{"formula": "Ba3Ag3Au2", "sg": "P-62m", "case": "(21-30) surface", "xc": "r²SCAN", "surface energy [J/m^2]": 0.55}
{"formula": "cyclododecasulfur (S)", "case": "(021) face", "xc": "r2SCAN+rVV10", "surface energy [J/m^2]": 0.14}
{"formula": "pyrophanite (MnTiO3)", "sg": "R-3", "case": "(10-17) surface", "xc": "r2SCAN+U", "surface energy [J/m^2]": 0.96}
{"formula": "(321)-oriented SiTa₂ surface", "sg": "I4/mcm, No. 140", "xc": "r²SCAN", "surface energy [J/m^2]": 2.91}
{"formula": "(101)-oriented Br₄Li₂Sr surface", "sg": "Pnma, No. 62", "xc": "r²SCAN", "surface energy [J/m^2]": 0.19}
{"formula": "(111)-oriented Be₅Fe surface", "sg": "F4̄3m, No. 216", "xc": "r²SCAN", "surface energy [J/m^2]": 2.05}
{"formula": "(213̄0)-oriented Fe₃MnTa₂ surface", "sg": "P6₃/mmc, No. 194", "xc": "r²SCAN", "surface energy [J/m^2]": 2.90}
{"formula": "(100)-oriented CdRh₂S₄ surface", "sg": "Fd3̄m, No. 227", "xc": "r²SCAN", "surface energy [J/m^2]": 0.93}
{"formula": "(001)-oriented CuLiTe₃Zr surface", "sg": "Pnma, No. 62", "xc": "r²SCAN", "surface energy [J/m^2]": 0.23}
{"formula": "V3Fe", "sg": "Pm-3n", "case": "(221) surface, no spin", "xc": "PBEsol", "surface energy [J/m^2]": 3.40}
{"formula": "(201̄)-oriented Ag₂AlGaS₂Se₂ surface", "sg": "C2, No. 5", "xc": "r²SCAN", "surface energy [J/m^2]": 0.45}
{"formula": "Zr2Se3S", "sg": "Pm", "case": "(001) surface", "xc": "r2SCAN+rVV10", "surface energy [J/m^2]": 0.16}
{"formula": "Ba5CdAl5", "sg": "P-6m2", "case": "(0001) surface", "xc": "r²SCAN", "surface energy [J/m^2]": 0.44}
{"formula": "(101)-oriented Ga₃Nb₅ surface", "sg": "I4/mcm, No. 140", "xc": "r²SCAN", "surface energy [J/m^2]": 2.26}
{"formula": "(001)-oriented BCaNNi surface", "sg": "P4/nmm, No. 129", "case": "non-spin-polarized", "xc": "r²SCAN", "surface energy [J/m^2]": 0.78}
{"formula": "Ba2SrTeO6", "sg": "R-3", "case": "(01-12) surface", "xc": "r²SCAN", "surface energy [J/m^2]": 1.03}
{"formula": "(202̄1)-oriented LaPd₅ surface", "sg": "P6/mmm, No. 191", "xc": "PBEsol", "surface energy [J/m^2]": 1.53}
{"formula": "(201̄)-oriented Hg₈In surface", "sg": "C2/m, No. 12", "xc": "r2SCAN+rVV10", "surface energy [J/m^2]": 0.47}
{"formula": "(011)-oriented orthorhombic SiSr₂ surface", "xc": "r²SCAN", "surface energy [J/m^2]": 0.64}
{"formula": "(310)-oriented N₅Sc₄Zr surface", "sg": "I4/m, No. 87", "xc": "r²SCAN", "surface energy [J/m^2]": 1.44}
{"formula": "(105)-oriented BaCu₂KTe₄ surface", "sg": "I4mm, No. 107", "xc": "r2SCAN+rVV10", "remark": "perhaps lowered by a distortion", "surface energy [J/m^2]": 0.44}
{"formula": "(201̄)-oriented Ge₂O₇Y₂ surface", "sg": "P1̄, No. 2", "xc": "r²SCAN", "surface energy [J/m^2]": 0.93}
{"formula": "BeSiSbP", "sg": "Cc", "case": "(31-1) surface", "xc": "r²SCAN", "remark": "may be polar", "surface energy [J/m^2]": 1.00}
{"formula": "A15 V3As", "sg": "Pm-3n", "case": "(111) surface", "xc": "r²SCAN", "surface energy [J/m^2]": 2.46}